{"formula": "TaNb₂HfC₃", "sg": "R3m, no. 160", "xc": "MACE-MPA-0 (machine-learned potential)", "lowest optical phonon frequency at Γ (imaginary shown as negative) [cm-1]": 71.83}